[r2SCAN+rVV10] orthorhombic SrLaPt [Pmmn, orthorhombic]: CIE L* = 80, CIELAB a* (+ red, − green) = -7, b* value = 22, C*ab = 23
[DFT-r2SCAN] orthorhombic Mn₂NiGe₂ [Pmc2₁, orthorhombic]: largest on-site spin moment (sphere-integrated) = 3.19 μ_B, average spin splitting in the highest 1 eV of occupied states = 0.048 eV, average spin splitting within 1 eV above the conduction band minimum = 0.075 eV, maximum spin polarisation of the current = 5 %